{"formula": "W(110), with half a layer of O in threefold hollows (2×1)", "case": "reaction [C4H9S]* + MoCl5 → Cl* + [C4H9S]MoCl4* at a full inhibitor layer of butanethiol (bound by BuSH → C4H9S* + ½ H2; 5.3 per nm²), less one molecule per cell,, 1.70 nm² cell, gas at 10 Pa", "xc": "transition-state theory on rev-vdW-DF2//r2SCAN+rVV10", "remark": "not checked against measurements; each molecule is taken to wait as the bound ion; from a constrained structure, not a true saddle; the adsorbed precursor is ionized, so this holds only at about one per cell; the reference layer relaxed to a lower form; the top may be a constrained point on the way into the layer; with estimated vibrations", "Arrhenius activation energy of the reaction from the adsorbed state (400 °C) [eV]": 0.65, "log10 of the rate constant of the reaction from the adsorbed state in s⁻¹ (400 °C)": 7.5, "log10 of the forward rate per site in s⁻¹, ignoring the reverse reaction (400 °C)": 3.8}
{"formula": "clean Ru(0001) surface", "case": "H2O adsorbed on a full inhibitor layer of butanoic acid (bound by nPrCOOH → C4H7O2* + ½ H2; 6.3 per nm²), lateral cell area 1.57 nm², under 10 Pa of gas", "xc": "transition-state theory on r2SCAN+rVV10", "remark": "this method missed its lab check on layers' densities and losses; includes a rearrangement of the surface", "log10 of the equilibrium fractional coverage by the intact molecule, ignoring reactions (250 °C)": -4.5}